First-principles data

bilayer of GaSe-type GaInS2 (S-Ga-In-S from the bottom) on ZrS2 sliding from AbC AccA to AbC BaaB stacking, anion positions in capital letters, lowest plane first, strained to remove the lattice mismatch by r²SCAN+rVV10 (remark: not checked against measurements; the shear stress is rough) => peak interlayer shear stress (out of AbC AccA stacking) 344 MPa
Si2H6 adsorbed on Si-terminated tetragonal WSi2(112) precovered with 14.5 F per nm², 1.24 nm² cell by r²SCAN+rVV10//rev-vdW-DF2 (remark: the same calculation in rev-vdW-DF2 missed its lab check on clean surfaces; the surface itself rearranges; the layer rearranges into a lower form than its reference; the layer has a lower arrangement that the search missed; may include a further rebuilding of the surface) => adsorption energy (negative if bound) -0.33 eV, change in adsorption energy from the clean surface (positive if weaker) 0.06 eV
GaN (P6<sub>3</sub>mc), copper on the gallium sublattice at a threading screw dislocation with b = [0001], Burgers vector b = [0001], ξ ∥ [0001], most stable core structure found, defect spacing of 10.4 Å along the dislocation line by r²SCAN (remark: not checked against measurements) => transition level above the bulk valence band (+1/0, at the core) 1.28 eV, transition level above the bulk valence band (0/-2, at the core) 2.22 eV, transition level above the bulk valence band (+1/0, in the bulk) 0.19 eV, transition level above the bulk valence band (0/-1, in the bulk) 0.92 eV, transition level above the bulk valence band (-1/-2, in the bulk) 2.29 eV
nitrogen ad-atom on a free-standing MoSi<sub>2</sub>N<sub>4</sub> sheet one layer thick by r²SCAN+rVV10 (remark: not checked against measurements) => binding energy of the free neutral atom to the sheet (positive if bound) 0.11 eV
near-interface O vacancy in HfO<sub>2</sub>/SiO<sub>2</sub>/strained Si<sub>0.75</sub>Ge<sub>0.25</sub>(001) (in-plane lattice constant of Si), 0.3 Å into the Si0.75Ge0.25 from interface 1, the upper (001) face of Si0.75Ge0.25 against SiO2, total charge 0, reaction: Si-Si + H2S → Si-SH + H-Si by HISS (remark: one path at one site in one model; an end point may not be fully relaxed; the path dips below its end; not checked against measurements) => reaction energy (final less initial state) 1.47 eV
diamond-cubic Ge (Fd-3m), H at an interstitial site adjacent to substitutional Sn, at the measured lattice, charge 0, spin 1/2, about C3v symmetry, nucleus: Ge with 4 Ge at 2.45 Å, 4.11 Å from the atom with the most spin, mean of 3 alike by r²SCAN on HSE06 geometries (remark: this charge is never the stable one; sensitive to the k-mesh; rough, as it's sensitive to the k-mesh; the isotropic part lacks core polarization) => isotropic ⁷³Ge hyperfine coupling a -9.03 MHz, axial ⁷³Ge hyperfine coupling b (A∥ = a + 2b) -1.18 MHz
Al2O3 on 4H-SiC(0001), O atom (bonded to 1 H at 0.97 Å, 1 Si at 1.73 Å and 1 Al at 1.93 Å; bonded to the added H; 0.8 Å into the amorphous Al2O3 from the interface at the Si face (0001) of 4H-SiC) at interstitial H (charge +1; 1.2 Å into the amorphous Al2O3 from the interface at the Si face (0001) of 4H-SiC) in a stack by PBEsol ΔSCF on HSE06 geometries (remark: atoms' shifts narrowly missed their lab check; one small model of the interface) => core-level O 1s binding-energy shift (relative to the mean line inside the amorphous Al2O3 without the defect) 1.65 eV, initial-state part of the O 1s shift (relative to the mean line inside the amorphous Al2O3 without the defect) 1.56 eV, final-state (screening) part of the O 1s shift (relative to the mean line inside the amorphous Al2O3 without the defect) 0.09 eV
Al<sub>2</sub>O<sub>3</sub> film on the Ge(001) substrate, added N atom (bonded to 3 Ge at 1.90 to 1.92 Å; 1.2 Å into the Ge from the interface) at a Ge dangling bond (backed by three Ge) with N in place of the Ge (charge -2; 1.2 Å into the Ge from the interface) in a stack by HSE (remark: one small model of the interface) => intrinsic-atomic-orbital (IAO) charge of N (ground state) -0.85 e
aqueous-phase [Fe(C<sub>2</sub>H<sub>7</sub>O<sub>7</sub>P<sub>2</sub>)(H<sub>2</sub>O)<sub>5</sub>]+, octahedral, quintet, ligand bound by 1 phosphoryl O, protonated at alcohol O and phosphoryl O ×3; ligand, in any protonation state: 1-hydroxyethane-1,1-diphosphonate by ωB97M-V/SMD//B3LYP-D4 with no outer waters => HOMO energy -8.704 eV, LUMO energy (may be a diffuse state) 0.440 eV, continuum solvation energy -379.8 kJ/mol, dipole moment (about the center of mass) 15.88 D
a-InGaZnO (In:Ga:Zn = 2:1:2), H atom (neighbours Ga at 1.71 Å (which has 4 O), Ga at 1.87 Å (4 O); nearest O at 2.45 and 2.65 Å) at an O vacancy holding one H (charge -1; as H on metal; the missing O was bonded to 2 In and 1 Ga; nearest metals Ga at 1.6 Å, In at 1.6 Å, In at 2.8 Å, Ga at 3.2 Å and Zn at 3.5 Å) by LAK on r²SCAN geometries (remark: such values missed their lab check, which had only other elements; a learned potential made the glass; it may ionize in a larger cell; metals trap two of the electrons, and in HSE06 such forms are almost never as stable as charge +1) => quadrupole coupling C_Q of ²H 0.071 MHz, field-gradient asymmetry η 0.09
a-InZnO (In:Zn = 2:1), O atom (bonded to 4 In; 2.93 Å from the defect) at an O vacancy (charge +2; the missing O was bonded to 1 In and 3 Zn; nearest metals Zn at 1.8 Å, Zn at 2.0 Å, In at 2.7 Å, Zn at 2.7 Å and In at 3.3 Å) by HSE06 on r²SCAN geometries (remark: such values missed their lab check; a learned potential made the glass) => quadrupole coupling C_Q of ¹⁷O 2.02 MHz
ZrO<sub>2</sub> (polar orthorhombic, No. 29) doped with Sc and V on 9.38% and 9.38% of the cation sites respectively, zero external stress, single Zr<sub>26</sub>Sc<sub>3</sub>V<sub>3</sub>O<sub>64</sub> SQS cell, concerted ferroelectric switching via tetragonal geometry by DFT-LDA (remark: the same calculation in r2SCAN+rVV10 missed its lab check; real films switch at far lower fields) => intrinsic coercive field from the path's steepest slope (forward) 7.4 MV/cm, intrinsic coercive field from the path's steepest slope (backward) 10.8 MV/cm
amorphous Ga-Zn oxide (Ga:Zn = 2:1), Ga atom (bonded to 4 O; to 5 O without the defect; 2.38 Å from the defect) at an O vacancy (charge 0; the missing O was bonded to 2 Ga and 1 Zn; nearest metals Ga at 1.7 Å, Zn at 1.7 Å, Ga at 2.4 Å, Ga at 3.2 Å and Ga at 3.5 Å) by r²SCAN (remark: not checked against measurements; a learned potential made the glass; with the core hole its sign may differ) => initial-state Ga 1s binding-energy shift (relative to its element's mean in the defect-free film) 0.38 eV, initial-state Ga 1s binding-energy shift (relative to the same atom without the defect) 0.35 eV
α-Al<sub>2</sub>O<sub>3</sub> (surface orientation (0001), no adsorbates), ordered monolayer of the phosphonic acid C6H2F5O3P (R-PO(OH)2 → RPO3H* + H*, R = pentafluorophenyl, H* on a surface anion), molecules packed at 3.41 per nm², 2 to a cell by rev-vdW-DF2 (remark: this kind of calculation missed its lab check; such tilts were far too large; protons moved, so the layer isn't quite the equation's product; includes a rearrangement of the surface) => mean tilt of the tails from the surface normal 20 degrees
a-GaZnO (Ga:Zn = 1:1), nearest metal to an H on metal at an O vacancy holding two H (charge +2) by r²SCAN ΔSCF (remark: not checked against measurements; a learned potential made the glass; without the cell's charged background, about 0.2 eV higher per unit of positive charge; some sites include a lasting rearrangement of the glass) => core-level Ga 2p binding-energy shift (relative to its element's mean in the defect-free film, mean over 7 sites where that is Ga) 0.42 eV, core-level Ga 2p binding-energy shift (relative to its element's mean in the defect-free film, lowest of 7 sites where that is Ga) 0.07 eV, core-level Ga 2p binding-energy shift (relative to its element's mean in the defect-free film, highest of 7 sites where that is Ga) 0.63 eV
sodium in place of an titanium atom in amorphous Ti<sub>38</sub>B<sub>25</sub>N<sub>37</sub>, sample mean, one value per site by r²SCAN (remark: not checked against measurements; a learned potential made the glass) => substitution energy (against bulk Na and bulk Ti) 2.55 eV
silanol-terminated SiO<sub>2</sub> (α-cristobalite, (101) face) with 4.9 single ≡Si–OH sites per nm², N atom (in a molecule with no bond to the surface; bonded to 2 C and W; accepting an H bond from O; one of 2 alike) of intact adsorbed W(NtBu)2(NMe2)2, at a coverage of 0.61/nm² by r²SCAN on r²SCAN+rVV10 geometries => Bader charge of N (ground state) -1.26 e, Bader charge of N (with the core hole, counting its charge) -1.19 e, adsorbate's gain of Bader electrons with the core hole (which overstates the charge transfer) 0.09, range of the initial-state N 1s shifts over the like atoms (highest less lowest) 0.09 eV
monoclinic Ga<sub>2</sub>O<sub>3</sub>, Be-on-Ga substitution, on Ga bonded to 4 O at 1.84 Å on average, magnetization 1 μB per cell at charge 0 and 0 μB per cell at charge -1 by DD-r²SCAN (remark: the host also self-traps holes; such values missed their lab check) => vertical emission energy if radiative (hole capture at charge -1) 0.47 eV, vertical photoionization energy (hole release from charge 0) 3.78 eV
polar o-Hf<sub>0.5</sub>Zr<sub>0.5</sub>O<sub>2</sub> with 6.25% of the cations replaced by Sn, film orientation (001), biaxial strain -2%, one Hf<sub>15</sub>Zr<sub>15</sub>Sn<sub>2</sub>O<sub>64</sub> SQS, switching path: uniform, via Pbcm, oxygen through the cation planes by r²SCAN+rVV10 (remark: not checked against measurements) => switching barrier 140.7 meV per formula unit, energy of the reversed state relative to the start, with the dopants left in place 0.6 meV per formula unit, spontaneous polarization (half the charge switched along c) 66.7 μC/cm²
gaseous NbF5(thf), name: pentafluoro(tetrahydrofuran)niobium by binary-encounter-Bethe (BEB) theory on G0W0 levels//ωB97X-D3(BJ) (remark: not checked against measurements) => total electron-impact ionization cross section at 100 eV 21.4 Å², total electron-impact ionization cross section at 200 eV 18.6 Å², total electron-impact ionization cross section at 500 eV 11.8 Å², total electron-impact ionization cross section at 1000 eV 7.38 Å²
a-InGaZnO (In:Ga:Zn = 5:1:6), Zn atom (with a share of the trapped electrons; neighbours O at 1.97, 2.01 and 2.16 Å; nearest metal In at 2.71 Å; 1.57 Å from the defect) at an O vacancy (charge 0; the missing O was bonded to 3 In and 1 Zn; nearest metals Zn at 1.6 Å, In at 2.1 Å, In at 2.3 Å, In at 2.8 Å and In at 2.9 Å) by LAK ΔSCF on r²SCAN geometries (remark: not checked against measurements; a learned potential made the glass) => core-level Zn 2p binding-energy shift (relative to its element's mean in the defect-free film) 0.30 eV
cubic Y2O3 (Ia-3), Si on Y's site next to interstitial H, charge +2, C1 symmetry, local vibrational mode: the 6th highest of 7, mainly a stretch of O-Si by r²SCAN (remark: its lab check passed, but had no case like this) => isotope shift of the harmonic wavenumber (³⁰Si in place of ²⁸Si at the defect's Si) -9.1 cm-1, isotope shift of the harmonic wavenumber (¹⁸O in place of ¹⁶O at an O 1.69 Å from the defect's Si) -20.3 cm-1
amorphous Ga-Zn oxide (Ga:Zn = 5:1), Ga atom (bonded to 4 O; 2.51 Å from the defect) at an O vacancy (charge +2; the missing O was bonded to 3 Ga; nearest metals Ga at 2.2 Å, Ga at 2.4 Å, Ga at 2.5 Å, Ga at 2.5 Å and Ga at 2.8 Å) by LAK on r²SCAN geometries (remark: such values missed their lab check; a learned potential made the glass; includes a lasting rearrangement of the glass) => quadrupole coupling C_Q of ⁷¹Ga -21.4 MHz
Si0.5Ge0.5(100)-(2×1), with one H on each dimer atom, recoil ejection of H from the surface, kick 25° from the outward normal at a random open azimuth to the H atom, which has 1 H-Ge bond to the surface and is outermost, 1.22 nm² cell at 0 K by PBEsol on r²SCAN geometries (remark: not checked against measurements) => frozen-atom removal energy (to take neutral H far away with every atom frozen) 3.16 eV
pristine NiAl(110), ordered monolayer of the phosphonic acid C6H7O3P (R-PO(OH)2 → RPO3H* + ½ H2, R = phenyl), molecules packed at 4.33 per nm², 2 to a cell by rev-vdW-DF2 (remark: this kind of calculation missed its lab check) => monolayer thickness (from the uncoated surface's top atom to the molecules', not counting H) 6.8 Å
pristine TiN(100), ordered monolayer of the carboxylic acid C13H23F3O2 (R-COOH → RCOO* + ½ H2, R = 12,12,12-trifluorododecyl), molecules packed at 4.48 per nm², 2 to a cell by rev-vdW-DF2 (remark: this kind of calculation missed its lab check; such tilts were far too large) => mean tilt of the tails from the surface normal 38 degrees
Ru(0001) with no preadsorbed species, band of the wag of CH2 bonded to C and three Ru (one mode per cell) at the reacting site before the step Et* → CH2=CH2* + H* (earlier: Et is adsorbed alone), in-plane cell area of 1.0 nm² by r²SCAN+rVV10 (remark: such values missed their lab check in r2SCAN+rVV10) => harmonic wavenumber 1373 cm-1, harmonic wavenumber with D in place of H 1039 cm-1
a-InGaZnO (In:Ga:Zn = 2:3:1), Zn atom (neighbours O at 2.05, 2.10, 2.12 and 2.14 Å; H at 1.74 Å; nearest metal Ga at 2.87 Å; 1.74 Å from the defect) at interstitial H (charge -1; as H on metal; nearest metals Zn at 1.7 Å, Zn at 2.0 Å, In at 2.4 Å, In at 2.8 Å and Ga at 3.6 Å) by HSE06 on r²SCAN geometries (remark: such values missed their lab check; a learned potential made the glass; usually not the lowest form at this charge; includes a lasting rearrangement of the glass) => quadrupole coupling C_Q of ⁶⁷Zn 13.0 MHz, field-gradient asymmetry η 0.60
CH<sub>3</sub>CC* → CH<sub>2</sub>CC* + H* on the Si-terminated Mo<sub>5</sub>Si<sub>3</sub>(110) surface by rev-vdW-DF2 (remark: this method missed its lab check; the barrier may be too low, as DFT didn't follow the whole path) => activation barrier from the adsorbed reactant 1.41 eV
β-ZrF4(100), top Zr atom (originally bonded to 6 F) carrying 3 acnac (the surface has 3 F fewer; acnac = 4-iminopent-2-en-2-olate), 1.54 nm² cell by r²SCAN+rVV10 (remark: a state may be metastable; crowded by its periodic images) => Bader charge of the Zr atom 2.73 e, total Bader charge of the ligands -1.56 e, outward displacement of the Zr atom 1.87 Å, length of the Zr atom's shortest bond to the surface 2.20 Å, number of the Zr atom's remaining bonds to the surface 2
interstitial C near the SiO<sub>2</sub> interfaces with the +c and −c polar faces of 4H-SiC (interface model 3), C-face (000-1) 4H-SiC/a-SiO<sub>2</sub>, 0.6 Å into the SiO<sub>2</sub> from interface 2, nearest neighbours 1 C + 1 O at charge +2, 1 C + 1 H + 1 O + 1 Si at charge -2 by HSE (remark: one site in one model; a metastable level; includes a wider rearrangement of the stack; the defect moves or rebonds away from this site; a charge may be bound only by the small cell; this method missed its lab check) => transition level above valence band of 4H-SiC (-1/-2) 2.81 eV, transition level below conduction band of 4H-SiC (-1/-2) 0.32 eV, transition level above valence band of amorphous SiO2 (-1/-2) 5.43 eV, transition level below conduction band of amorphous SiO2 (-1/-2) 2.04 eV
Al2O3 on As-terminated In0.5Ga0.5As(001), O vacancy (charge 0; 1.0 Å into the amorphous Al2O3 from the interface; nearest its centre are As at 1.1 Å, Al at 1.8 Å and Al at 2.1 Å) in a stack by PBEsol on HSE06 geometries (remark: atoms' shifts narrowly missed their lab check; one small model of the interface; the alloy is an ordered stand-in; includes a wider rearrangement of the stack) => initial-state As 3d binding-energy shift caused by the defect (one atom 1.1 Å from the defect's centre) -0.41 eV, initial-state Al 2p binding-energy shift caused by the defect (one atom 1.8 Å from the defect's centre) -0.14 eV, initial-state Al 2p binding-energy shift caused by the defect (one atom 2.1 Å from the defect's centre) -0.66 eV, initial-state O 1s binding-energy shift caused by the defect (one atom 2.5 Å from the defect's centre) -0.01 eV, initial-state O 1s binding-energy shift caused by the defect (one atom 2.6 Å from the defect's centre) -0.18 eV, initial-state Al 2p binding-energy shift caused by the defect (one atom 2.7 Å from the defect's centre) -0.52 eV